Relaxed structures from a DFT study of Be on Ga's site next to S on As's site in GaAs (F-43m)

They can include metastable forms and reference structures, such as a clean host or a free molecule. Learned potentials proposed many of the starting structures, and made any amorphous part.

A periodic cell (As127BeGa127S), relaxed in HSE06:
256
Lattice="-11.3671 11.3671 11.3671 11.3671 -11.3671 11.3671 11.3671 11.3671 -11.3671" pbc="T T T"
Ga 11.403 8.58 -8.557
Ga 8.58 11.404 -8.557
As 7.109 7.109 -7.105
As 12.784 7.122 -7.119
As 9.95 9.95 -7.113
As 7.122 12.784 -7.12
Ga 5.685 5.685 -5.684
Ga 11.369 5.697 -5.694
Ga 8.534 8.534 -5.688
Ga 5.697 11.37 -5.694
As 7.102 4.263 -4.261
As 12.788 4.269 -4.268
As 4.263 7.102 -4.261
As 9.946 7.107 -4.263
As 7.107 9.947 -4.264
As 4.268 12.788 -4.268
Ga 5.676 2.843 -2.838
Ga 11.367 2.847 -2.846
Ga 2.843 5.676 -2.838
Ga 8.524 5.685 -2.843
Ga 14.217 5.679 -2.843
Ga 5.685 8.524 -2.843
Ga 11.371 8.526 -2.843
Ga 2.846 11.367 -2.846
Ga 8.526 11.371 -2.843
Ga 5.679 14.217 -2.843
As 7.102 1.422 -1.42
As 12.786 1.424 -1.421
As 18.496 1.413 -1.396
As 4.234 4.234 -1.412
As 9.945 4.264 -1.421
As 15.642 4.253 -1.42
As 1.421 7.102 -1.42
As 7.095 7.095 -1.419
As 12.793 7.101 -1.422
As 4.263 9.946 -1.421
As 9.945 9.945 -1.421
As 1.423 12.787 -1.421
As 7.101 12.793 -1.422
As 4.253 15.642 -1.42
As 1.413 18.496 -1.396
Ga 5.676 0.002 0.002
Ga 11.365 0.001 0.001
Ga 2.784 2.784 -0.02
Ga 8.523 2.842 0
Ga 14.211 2.841 0
Ga 0.001 5.676 0.002
Ga 5.666 5.666 -0.002
Ga 11.369 5.683 -0.002
Ga 2.842 8.524 0
Ga 8.521 8.521 -0.003
Ga 0.001 11.365 0.002
Ga 5.683 11.369 -0.002
Ga 2.841 14.211 0
As 21.407 1.304 1.304
As 1.305 21.406 1.305
As 7.102 -1.42 1.422
As 12.786 -1.421 1.424
As 18.496 -1.396 1.413
As 4.248 1.417 1.417
As 9.946 1.425 1.425
As 15.634 1.422 1.422
As 1.416 4.248 1.417
As 7.1 4.26 1.422
As 12.789 4.264 1.422
As -1.42 7.102 1.422
As 4.259 7.1 1.422
As 9.945 7.103 1.419
As 1.425 9.947 1.425
As 7.103 9.946 1.419
As -1.422 12.787 1.424
As 4.264 12.79 1.422
As 1.422 15.634 1.423
As -1.396 18.496 1.414
Ga 5.676 -2.838 2.843
Ga 11.367 -2.846 2.847
Ga 2.784 -0.02 2.785
Ga 8.523 0 2.842
Ga 14.211 0 2.841
Ga -0.02 2.784 2.784
Ga 5.672 2.835 2.835
Ga 11.368 2.848 2.848
Ga 17.061 2.843 2.843
Ga -2.839 5.676 2.843
Ga 2.834 5.672 2.835
Ga 8.524 5.682 2.84
Ga 14.212 5.683 2.844
Ga -0.001 8.524 2.842
Ga 5.682 8.524 2.84
Ga 11.367 8.525 2.838
Ga -2.846 11.367 2.847
Ga 2.848 11.368 2.848
Ga 8.525 11.368 2.838
Ga 0 14.211 2.841
Ga 5.683 14.212 2.844
Ga 2.842 17.062 2.843
As 4.234 -1.412 4.235
As 1.416 1.417 4.248
As -1.413 4.234 4.234
As 7.102 -4.261 4.263
As 12.788 -4.268 4.269
As 9.946 -1.421 4.264
As 15.642 -1.42 4.253
As 7.1 1.422 4.26
As 12.79 1.422 4.264
As 4.26 4.26 4.26
As 9.946 4.275 4.275
As 15.633 4.262 4.262
As -4.261 7.102 4.263
As 1.421 7.1 4.26
As 7.104 7.104 4.264
As 12.787 7.109 4.266
As -1.422 9.946 4.264
As 4.274 9.946 4.275
As 9.947 9.947 4.259
As -4.268 12.788 4.269
As 1.422 12.79 4.264
As 7.109 12.787 4.266
As -1.421 15.642 4.253
As 4.262 15.633 4.262
Ga 5.685 -5.684 5.685
Ga 11.369 -5.694 5.697
Ga 2.843 -2.838 5.676
Ga 8.524 -2.843 5.685
Ga 14.217 -2.843 5.679
Ga 0.001 0.002 5.676
Ga 5.666 -0.002 5.666
Ga 11.369 -0.002 5.683
Ga -2.839 2.843 5.676
Ga 2.834 2.834 5.672
Ga 8.523 2.84 5.682
Ga 14.212 2.844 5.684
Ga -5.684 5.685 5.685
Ga -0.003 5.666 5.666
Ga 5.68 5.681 5.681
Ga 11.372 5.699 5.699
Ga -2.843 8.524 5.685
Ga 2.84 8.524 5.682
Ga 8.527 8.527 5.676
Ga 14.196 8.526 5.701
Ga -5.694 11.37 5.697
Ga -0.002 11.369 5.683
Ga 5.698 11.372 5.699
Ga 11.366 11.366 5.681
Ga -2.844 14.217 5.679
Ga 2.844 14.212 5.684
Ga 8.526 14.196 5.701
As 7.109 -7.105 7.11
As 12.784 -7.119 7.122
As 4.263 -4.261 7.102
As 9.946 -4.264 7.107
As 1.421 -1.42 7.102
As 7.095 -1.419 7.095
As 12.793 -1.422 7.101
As -1.42 1.422 7.102
As 4.259 1.422 7.1
As 9.945 1.419 7.103
As -4.261 4.263 7.102
As 1.421 4.26 7.1
As 7.104 4.264 7.104
As 12.787 4.266 7.109
As -7.105 7.109 7.109
As -1.419 7.095 7.095
As 4.263 7.104 7.104
As 9.937 7.13 7.13
As -4.264 9.947 7.107
As 1.419 9.946 7.103
As 7.13 9.937 7.13
As -7.12 12.784 7.122
As -1.422 12.793 7.101
As 4.266 12.787 7.109
Ga 8.534 -5.688 8.534
Ga 5.685 -2.843 8.525
Ga 11.371 -2.843 8.526
Ga 2.842 0 8.524
Ga 8.521 -0.003 8.521
Ga -0.001 2.842 8.524
Ga 5.682 2.84 8.524
Ga 11.367 2.838 8.525
Ga -2.843 5.685 8.525
Ga 2.84 5.682 8.524
Ga 8.527 5.676 8.527
Ga 14.196 5.701 8.526
Ga -5.688 8.534 8.534
Ga -0.004 8.521 8.521
Ga 5.676 8.527 8.527
Ga 11.373 8.545 8.545
Ga -2.844 11.371 8.526
Ga 2.837 11.368 8.525
Ga 8.545 11.373 8.545
Ga 5.701 14.196 8.526
Ga 11.403 -8.557 8.58
Ga -8.557 11.404 8.58
As 7.107 -4.264 9.947
As 4.263 -1.421 9.946
As 9.945 -1.421 9.945
As 1.425 1.425 9.947
As 7.103 1.419 9.946
As -1.422 4.264 9.946
As 4.274 4.275 9.946
As 9.947 4.259 9.947
As -4.264 7.107 9.947
As 1.419 7.103 9.946
As 7.13 7.13 9.937
As -1.422 9.945 9.945
As 4.259 9.947 9.947
As 9.95 -7.113 9.95
As -7.113 9.95 9.95
S 10.003 10.003 10.003
Be 11.329 11.328 11.329
Ga 8.58 -8.557 11.404
Ga 5.697 -5.694 11.37
Ga 2.846 -2.846 11.367
Ga 8.526 -2.843 11.371
Ga 0.001 0.001 11.365
Ga 5.683 -0.002 11.369
Ga -2.846 2.847 11.367
Ga 2.848 2.848 11.368
Ga 8.525 2.838 11.368
Ga -5.694 5.697 11.37
Ga -0.002 5.683 11.369
Ga 5.698 5.699 11.373
Ga 11.366 5.681 11.366
Ga -2.844 8.526 11.371
Ga 2.837 8.525 11.368
Ga 8.545 8.545 11.373
Ga -8.557 8.58 11.404
Ga 5.681 11.366 11.366
As 7.122 -7.12 12.784
As 4.268 -4.268 12.788
As 1.423 -1.421 12.787
As 7.101 -1.422 12.793
As -1.422 1.424 12.787
As 4.264 1.422 12.79
As -4.268 4.269 12.788
As 1.422 4.264 12.79
As 7.109 4.266 12.788
As -7.12 7.122 12.784
As -1.422 7.101 12.793
As 4.266 7.109 12.788
Ga 5.679 -2.844 14.217
Ga 2.841 0 14.212
Ga 0 2.841 14.211
Ga 5.683 2.844 14.212
Ga -2.844 5.679 14.217
Ga 2.844 5.684 14.212
Ga 8.526 5.701 14.197
Ga 5.701 8.526 14.197
As 4.253 -1.421 15.642
As 1.422 1.422 15.634
As -1.421 4.253 15.642
As 4.262 4.262 15.633
Ga 2.842 2.843 17.062
As 1.413 -1.396 18.497
As -1.396 1.413 18.497
As 1.304 1.305 21.407

A periodic cell (As127BeGa127S), relaxed in DD-r2SCAN (8.6% exact exchange):
256
Lattice="-11.3151 11.3151 11.3151 11.3151 -11.3151 11.3151 11.3151 11.3151 -11.3151" pbc="T T T"
Ga 11.35 8.539 -8.515
Ga 8.538 11.351 -8.515
As 7.076 7.077 -7.072
As 12.725 7.088 -7.086
As 9.904 9.904 -7.08
As 7.088 12.726 -7.086
Ga 5.659 5.659 -5.658
Ga 11.317 5.671 -5.667
Ga 8.495 8.495 -5.662
Ga 5.67 11.318 -5.667
As 7.069 4.244 -4.242
As 12.729 4.249 -4.248
As 4.243 7.07 -4.242
As 9.901 7.074 -4.244
As 7.074 9.901 -4.244
As 4.248 12.73 -4.248
Ga 5.65 2.83 -2.825
Ga 11.314 2.833 -2.832
Ga 2.83 5.651 -2.825
Ga 8.485 5.659 -2.83
Ga 14.151 5.653 -2.83
Ga 5.658 8.485 -2.83
Ga 11.318 8.487 -2.83
Ga 2.833 11.315 -2.832
Ga 8.486 11.319 -2.83
Ga 5.652 14.152 -2.83
As 7.069 1.415 -1.413
As 12.727 1.417 -1.414
As 18.411 1.407 -1.39
As 4.216 4.217 -1.406
As 9.9 4.244 -1.415
As 15.569 4.234 -1.414
As 1.415 7.07 -1.413
As 7.062 7.063 -1.413
As 12.734 7.068 -1.415
As 4.243 9.9 -1.415
As 9.899 9.9 -1.415
As 1.416 12.728 -1.414
As 7.068 12.734 -1.415
As 4.233 15.57 -1.414
As 1.406 18.412 -1.39
Ga 5.65 0.002 0.002
Ga 11.313 0.001 0.002
Ga 16.97 -0.001 -0.001
Ga 2.774 2.774 -0.019
Ga 8.484 2.829 0
Ga 14.146 2.828 0
Ga 5.64 5.641 -0.002
Ga 0.001 5.65 0.002
Ga 11.316 5.657 -0.002
Ga 2.828 8.485 0
Ga 8.481 8.482 -0.003
Ga 0.001 11.313 0.002
Ga 5.656 11.317 -0.002
Ga 2.827 14.146 0
As 21.303 1.304 1.305
As 1.304 21.304 1.305
As 7.069 -1.413 1.415
As 12.727 -1.415 1.417
As 18.411 -1.391 1.407
As 4.228 1.41 1.41
As 9.9 1.419 1.419
As 15.561 1.416 1.416
As 1.41 4.229 1.41
As 7.067 4.24 1.415
As 12.731 4.244 1.416
As -1.414 7.07 1.415
As 4.24 7.068 1.415
As 9.899 7.071 1.413
As 1.418 9.901 1.419
As 7.07 9.9 1.413
As -1.415 12.728 1.417
As 4.244 12.731 1.416
As 1.415 15.562 1.416
As -1.391 18.412 1.407
Ga 5.65 -2.826 2.83
Ga 11.314 -2.833 2.834
Ga 2.774 -0.02 2.775
Ga 8.484 0 2.829
Ga 14.146 0 2.828
Ga -0.02 2.774 2.775
Ga 5.646 2.822 2.822
Ga 11.316 2.835 2.835
Ga 16.982 2.83 2.83
Ga 2.821 5.647 2.822
Ga -2.826 5.651 2.83
Ga 8.484 5.656 2.827
Ga 14.146 5.658 2.831
Ga -0.001 8.485 2.829
Ga 5.655 8.485 2.827
Ga 11.315 8.486 2.825
Ga -2.833 11.315 2.834
Ga 2.834 11.316 2.835
Ga 8.485 11.316 2.825
Ga 0 14.146 2.828
Ga 5.657 14.147 2.831
Ga 2.829 16.983 2.83
As 7.069 -4.242 4.244
As 12.729 -4.248 4.249
As 4.216 -1.407 4.217
As 9.9 -1.415 4.244
As 15.569 -1.414 4.234
As 1.41 1.41 4.229
As 7.067 1.415 4.24
As 12.731 1.416 4.245
As -1.407 4.217 4.217
As 4.24 4.241 4.241
As 15.561 4.243 4.243
As -4.243 7.07 4.244
As 1.414 7.068 4.24
As 7.071 7.071 4.244
As 12.728 7.076 4.247
As -1.415 9.9 4.244
As 9.901 9.902 4.24
As -4.249 12.73 4.249
As 1.415 12.731 4.245
As 7.076 12.729 4.247
As -1.415 15.57 4.234
As 4.242 15.561 4.243
As 9.9 4.255 4.255
As 4.254 9.901 4.255
Ga 5.64 -0.003 5.641
Ga 2.821 2.822 5.647
Ga -0.003 5.641 5.641
Ga 8.487 8.488 5.65
Ga 5.659 -5.658 5.66
Ga 11.317 -5.667 5.671
Ga 2.83 -2.826 5.651
Ga 8.485 -2.83 5.659
Ga 14.151 -2.831 5.653
Ga 0.001 0.002 5.651
Ga 11.316 -0.002 5.657
Ga -2.826 2.83 5.651
Ga 8.484 2.827 5.656
Ga 14.146 2.831 5.658
Ga -5.659 5.659 5.66
Ga 5.654 5.654 5.655
Ga 11.32 5.672 5.672
Ga -2.831 8.485 5.659
Ga 2.826 8.485 5.656
Ga 14.131 8.487 5.675
Ga -5.668 11.318 5.671
Ga -0.002 11.317 5.657
Ga 5.671 11.32 5.672
Ga 11.313 11.314 5.655
Ga 2.83 14.147 5.658
Ga 8.487 14.132 5.675
Ga -2.831 14.152 5.653
As 7.076 -7.073 7.077
As 12.725 -7.086 7.089
As 4.243 -4.242 7.07
As 9.901 -4.244 7.075
As 1.415 -1.413 7.07
As 7.062 -1.413 7.063
As 12.734 -1.416 7.069
As -1.414 1.415 7.07
As 4.24 1.415 7.068
As 9.899 1.413 7.071
As -4.243 4.244 7.07
As 1.414 4.24 7.068
As 7.071 4.244 7.072
As 12.728 4.246 7.077
As -7.073 7.077 7.077
As -1.413 7.063 7.063
As 4.243 7.071 7.072
As 9.891 7.096 7.096
As -4.245 9.901 7.075
As 1.412 9.9 7.071
As 7.095 9.891 7.096
As -7.086 12.726 7.089
As -1.416 12.734 7.069
As 4.246 12.729 7.077
Ga 11.35 -8.516 8.539
Ga 8.495 -5.662 8.495
Ga 5.658 -2.83 8.486
Ga 11.318 -2.83 8.487
Ga 2.828 0 8.485
Ga 8.481 -0.003 8.482
Ga -0.001 2.829 8.485
Ga 5.655 2.827 8.485
Ga 11.315 2.824 8.486
Ga 8.487 5.649 8.488
Ga -2.831 5.659 8.486
Ga 2.826 5.656 8.485
Ga 14.131 5.675 8.488
Ga -5.663 8.495 8.495
Ga -0.004 8.482 8.482
Ga 5.649 8.488 8.488
Ga 11.32 8.503 8.503
Ga -2.831 11.319 8.487
Ga 2.824 11.316 8.486
Ga 8.503 11.32 8.503
Ga -8.516 11.351 8.539
Ga 5.674 14.132 8.487
As 9.904 -7.08 9.905
As 7.074 -4.244 9.901
As 4.243 -1.415 9.901
As 9.899 -1.415 9.9
As 1.418 1.419 9.901
As 7.07 1.413 9.9
As -1.415 4.244 9.9
As 9.901 4.239 9.902
As 4.254 4.255 9.901
As -4.245 7.074 9.901
As 1.412 7.071 9.9
As 7.095 7.096 9.892
As -7.081 9.904 9.905
As -1.416 9.9 9.9
As 4.239 9.902 9.902
S 9.952 9.952 9.953
Ga 5.67 -5.667 11.318
Ga 2.833 -2.833 11.315
Ga 8.486 -2.83 11.319
Ga 0.001 0.001 11.314
Ga 5.656 -0.002 11.317
Ga -2.833 2.833 11.315
Ga 2.834 2.835 11.316
Ga 8.485 2.824 11.316
Ga -5.668 5.67 11.318
Ga -0.002 5.657 11.317
Ga 5.671 5.672 11.321
Ga 11.313 5.655 11.314
Ga -2.831 8.487 11.319
Ga 2.824 8.486 11.316
Ga 8.503 8.503 11.321
Be 11.282 11.283 11.283
Ga 8.538 -8.516 11.351
Ga -8.516 8.539 11.351
As 7.088 -7.086 12.726
As 4.248 -4.248 12.73
As 1.416 -1.415 12.728
As 7.068 -1.416 12.735
As -1.415 1.417 12.728
As 4.244 1.416 12.731
As -4.249 4.249 12.73
As 1.415 4.244 12.731
As 7.076 4.246 12.729
As -7.086 7.088 12.726
As -1.416 7.068 12.735
As 4.246 7.076 12.729
Ga 2.827 0 14.147
Ga 0 2.828 14.147
Ga 5.657 2.831 14.147
Ga 2.83 5.658 14.147
Ga 8.487 5.675 14.132
Ga 5.674 8.487 14.132
Ga 5.652 -2.831 14.152
Ga -2.831 5.653 14.152
As 4.233 -1.414 15.57
As 1.415 1.416 15.562
As -1.415 4.234 15.57
As 4.242 4.243 15.562
Ga 2.829 2.83 16.983
As 1.406 -1.391 18.412
As -1.391 1.407 18.412
As 1.304 1.304 21.304

A periodic cell (As127BeGa127S), relaxed in r2SCAN:
256
Lattice="-11.3357 11.3357 11.3357 11.3357 -11.3357 11.3357 11.3357 11.3357 -11.3357" pbc="T T T"
Ga 11.371 8.555 -8.531
Ga 8.554 11.372 -8.531
As 7.089 7.09 -7.085
As 12.748 7.102 -7.098
As 9.921 9.922 -7.093
As 7.101 12.749 -7.098
Ga 5.668 5.669 -5.668
Ga 11.337 5.681 -5.677
Ga 8.51 8.511 -5.672
Ga 5.68 11.338 -5.677
As 12.752 4.256 -4.256
As 9.918 7.087 -4.251
As 7.086 9.919 -4.251
As 4.255 12.753 -4.256
As 7.081 4.252 -4.249
As 4.25 7.082 -4.249
Ga 5.66 2.835 -2.83
Ga 11.334 2.839 -2.837
Ga 2.834 5.661 -2.83
Ga 8.5 5.669 -2.835
Ga 14.176 5.663 -2.835
Ga 5.668 8.501 -2.835
Ga 11.339 8.502 -2.835
Ga 2.837 11.335 -2.837
Ga 8.501 11.34 -2.835
Ga 5.662 14.178 -2.835
As 7.081 1.418 -1.415
As 12.75 1.419 -1.417
As 18.444 1.41 -1.392
As 4.223 4.224 -1.408
As 15.597 4.242 -1.416
As 9.917 4.252 -1.417
As 1.417 7.082 -1.415
As 7.074 7.076 -1.415
As 12.756 7.081 -1.418
As 4.251 9.918 -1.417
As 9.917 9.918 -1.417
As 1.418 12.751 -1.417
As 7.08 12.757 -1.418
As 4.24 15.598 -1.416
As 1.409 18.445 -1.392
Ga 5.659 0.002 0.002
Ga 11.333 0.001 0.002
Ga 17 -0.001 -0.001
Ga 2.778 2.779 -0.019
Ga 8.499 2.834 0
Ga 14.171 2.833 0.001
Ga 0.001 5.661 0.002
Ga 5.65 5.651 -0.002
Ga 11.336 5.667 -0.001
Ga 2.833 8.5 0
Ga 8.496 8.497 -0.003
Ga 0 11.334 0.002
Ga 5.666 11.337 -0.001
Ga 2.832 14.172 0.001
As 21.343 1.305 1.306
As 1.304 21.344 1.305
As 7.081 -1.416 1.418
As 12.75 -1.417 1.42
As 18.444 -1.392 1.41
As 4.235 1.413 1.413
As 9.918 1.421 1.422
As 15.589 1.418 1.419
As 1.412 4.236 1.413
As 7.079 4.248 1.418
As 12.753 4.252 1.419
As -1.417 7.082 1.418
As 4.247 7.08 1.418
As 9.917 7.084 1.416
As 1.42 9.919 1.422
As 7.082 9.918 1.416
As -1.419 12.751 1.42
As 4.251 12.754 1.419
As 1.417 15.59 1.419
As -1.394 18.445 1.41
Ga 5.66 -2.831 2.836
Ga 11.334 -2.838 2.839
Ga 2.778 -0.02 2.779
Ga 8.499 0 2.834
Ga 14.171 0 2.834
Ga -0.021 2.779 2.779
Ga 5.656 2.827 2.827
Ga 11.336 2.84 2.841
Ga 17.013 2.835 2.835
Ga -2.832 5.661 2.836
Ga 2.825 5.657 2.827
Ga 8.499 5.666 2.832
Ga 14.171 5.668 2.837
Ga -0.002 8.5 2.834
Ga 5.665 8.5 2.832
Ga 11.335 8.501 2.83
Ga -2.839 11.335 2.839
Ga 2.839 11.337 2.841
Ga 8.5 11.336 2.83
Ga -0.001 14.172 2.834
Ga 5.667 14.172 2.837
Ga 2.834 17.014 2.835
As 4.223 -1.409 4.224
As 15.597 -1.417 4.242
As 1.412 1.413 4.237
As 7.079 1.418 4.248
As -1.41 4.224 4.224
As 4.247 4.248 4.249
As 1.416 7.08 4.248
As 9.919 9.92 4.248
As -1.418 15.598 4.242
As 12.752 -4.256 4.257
As 7.081 -4.25 4.252
As 9.917 -1.418 4.252
As 12.753 1.418 4.253
As 9.917 4.263 4.263
As 15.589 4.25 4.251
As -4.251 7.082 4.252
As 7.083 7.084 4.252
As 12.751 7.089 4.254
As -1.419 9.918 4.252
As 4.261 9.919 4.263
As -4.257 12.753 4.257
As 1.417 12.754 4.253
As 7.088 12.752 4.254
As 4.249 15.59 4.251
Ga 5.668 -5.669 5.67
Ga 11.337 -5.678 5.682
Ga 2.834 -2.831 5.661
Ga 8.5 -2.835 5.67
Ga 14.176 -2.836 5.664
Ga 0.001 0.002 5.661
Ga 5.65 -0.003 5.651
Ga 11.336 -0.002 5.668
Ga -2.832 2.835 5.661
Ga 2.826 2.827 5.657
Ga 8.499 2.832 5.667
Ga 14.171 2.836 5.668
Ga -5.67 5.669 5.67
Ga -0.004 5.651 5.651
Ga 5.664 5.665 5.665
Ga 11.34 5.682 5.683
Ga -2.836 8.501 5.67
Ga 2.831 8.5 5.667
Ga 8.502 8.503 5.66
Ga 14.156 8.502 5.685
Ga -5.679 11.338 5.682
Ga -0.003 11.337 5.668
Ga 5.681 11.341 5.683
Ga 11.333 11.335 5.666
Ga -2.837 14.178 5.664
Ga 2.835 14.173 5.668
Ga 8.501 14.157 5.686
As 7.089 -7.085 7.09
As 12.748 -7.099 7.102
As 9.918 -4.252 7.088
As 4.25 -4.25 7.083
As 1.417 -1.416 7.083
As 7.075 -1.416 7.076
As 12.756 -1.418 7.082
As -1.417 1.418 7.083
As 4.247 1.418 7.081
As 9.917 1.415 7.084
As 1.416 4.248 7.081
As -4.251 4.251 7.083
As 7.083 4.251 7.085
As 12.751 4.254 7.09
As -7.086 7.09 7.09
As -1.417 7.076 7.076
As 4.25 7.084 7.085
As 9.908 7.109 7.11
As -4.253 9.919 7.088
As 1.414 9.918 7.084
As 7.108 9.909 7.11
As -7.1 12.749 7.102
As -1.419 12.758 7.082
As 4.253 12.752 7.09
Ga 8.51 -5.672 8.511
Ga 5.668 -2.835 8.501
Ga 11.338 -2.836 8.503
Ga 2.833 -0.001 8.501
Ga 8.496 -0.004 8.498
Ga -0.002 2.834 8.501
Ga 5.665 2.832 8.501
Ga 11.335 2.83 8.502
Ga -2.836 5.669 8.501
Ga 2.831 5.666 8.501
Ga 8.502 5.66 8.504
Ga 14.156 5.685 8.503
Ga -5.674 8.511 8.511
Ga -0.005 8.497 8.498
Ga 5.658 8.503 8.504
Ga 11.341 8.519 8.519
Ga -2.837 11.34 8.503
Ga 2.828 11.336 8.502
Ga 8.518 11.342 8.52
Ga 5.684 14.157 8.503
Ga 11.371 -8.532 8.555
Ga -8.533 11.372 8.555
As 9.921 -7.093 9.923
As 7.086 -4.252 9.92
As 4.251 -1.418 9.919
As 9.917 -1.418 9.918
As 1.42 1.421 9.919
As 7.082 1.415 9.919
As 9.919 4.247 9.92
As -1.419 4.252 9.919
As 4.261 4.262 9.919
As -4.253 7.087 9.92
As 1.414 7.083 9.919
As 7.108 7.109 9.91
As -7.094 9.923 9.923
As -1.419 9.918 9.918
As 4.246 9.92 9.92
S 9.972 9.973 9.974
Ga 5.68 -5.678 11.339
Ga 2.837 -2.838 11.336
Ga 8.501 -2.836 11.34
Ga 0 0.001 11.335
Ga 5.666 -0.002 11.338
Ga -2.839 2.838 11.336
Ga 2.839 2.84 11.337
Ga 8.5 2.83 11.337
Ga -5.679 5.681 11.339
Ga -0.003 5.667 11.338
Ga 5.681 5.682 11.342
Ga 11.333 5.665 11.335
Ga -2.837 8.502 11.34
Ga 2.828 8.501 11.337
Ga 8.517 8.518 11.343
Be 11.299 11.3 11.301
Ga 8.554 -8.532 11.373
Ga -8.533 8.555 11.373
As 7.101 -7.099 12.749
As -7.1 7.102 12.749
As 4.255 -4.256 12.753
As 1.418 -1.418 12.752
As 7.08 -1.418 12.758
As -1.419 1.419 12.752
As 4.251 1.418 12.755
As -4.257 4.256 12.753
As 1.417 4.252 12.755
As 7.088 4.254 12.753
As -1.419 7.081 12.758
As 4.253 7.089 12.753
Ga 5.662 -2.836 14.178
Ga 2.832 0 14.173
Ga -0.001 2.833 14.173
Ga 5.667 2.836 14.173
Ga -2.837 5.663 14.178
Ga 2.835 5.668 14.173
Ga 8.501 5.685 14.158
Ga 5.684 8.502 14.158
As 4.241 -1.417 15.599
As 1.417 1.418 15.591
As -1.418 4.242 15.599
As 4.249 4.25 15.59
Ga 2.834 2.835 17.015
As 1.409 -1.393 18.445
As -1.394 1.41 18.446
As 1.304 1.305 21.345
